Calculated properties

Crystal  Space group  System  Functional  Solution energy of Lu on the Ta site [eV]  E_sol(Lu_Ta) at the solubility limit [eV]  Volume change per Lu atom substituting for Ta [Å3]
Ta4CN  C2/m, monoclinic  dilute-limit Lu incorporation  DFT (r2SCAN)  -0.44  0.99  4.6